Simulation summary

DFT-r2SCAN predicts that BaAuAl2Ge in I4mm has a volume of 22.5 Å³ per atom.
DFT-PBEsol gives tetragonal TiHfN<sub>2</sub>O in I4mm, #107 a volume of 15.5 Å³ per atom.
AM05 gives trigonal Pb<sub>2</sub>SrS<sub>3</sub> in P-3m1, #164 (on the lattice of SrPb2Se3) a calculated band gap of 1.31 eV.
G0W0+BSE gives ScSeF in C2/m (+2.25% biaxial strain in the (001) plane, other dimensions held) a binding energy of the lowest direct exciton of 0.374 eV and a refractive index at 589 nm with excitons of 2.533.